Ga2AlSb2As in P3m1 | PBE+D3(BJ) | calculated band gap 0.00 eV